First-principles data

Formula, Case, Functional, Remark, Initial-state Ga 1s binding energy relative to the average for gallium in the defect-free film [eV], Initial-state Ga 1s core-level binding energy shift relative to the same atom in the defect-free structure [eV]
low-density amorphous structure of InGaZnO4 at 5.24 grams per cubic centimetre, "Ga atom (bonded to 4 O; 3.88 Å from the defect) at an O vacancy holding one H (charge +1; as H on metal; the missing O was bonded to 2 In and 1 Zn; nearest metals In at 2.0 Å, In at 2.1 Å, Zn at 2.2 Å, Zn at 3.1 Å and Ga at 3.2 Å)", r2SCAN, "not checked against measurements; a learned potential made the glass; without the cell's charged background, about 0.2 eV higher per unit of positive charge; with the core hole its sign may differ", 0.22, 0.21
"amorphous multicomponent oxide with In, Ga and Zn cations in a mole ratio of 2:1:2", "Ga atom (bonded to 4 O; to 5 O without the defect; 2.08 Å from the defect) at an O vacancy (charge +2; the missing O was bonded to 2 In, 1 Ga and 1 Zn; nearest metals Ga at 2.1 Å, Zn at 2.4 Å, In at 2.4 Å, In at 2.6 Å and Ga at 3.2 Å)", r2SCAN, "not checked against measurements; a learned potential made the glass; without the cell's charged background, about 0.2 eV higher per unit of positive charge; with the core hole its sign may differ", 0.39, 0.46